Sr4ZnIn, thin (110)-oriented layer, thickness of about 8 Å, with substitution of the outermost In by Ga by optB88-vdW → workfunction 2.9 eV
Mg6PtAg2(10-11) surface [P-3m1], 11.0 Å thick by mBEEF → electronic density of states near the Fermi level (within about 0.2 eV) 0.420 states/eV per atom